DFT results

Crystal; Space group; Theory; Magnetic moment per atom [μ_B/atom]
Pd7Zn; Fm-3m; r2SCAN; 0.14
U2TaS6; P2_1/c; r2SCAN; 0.00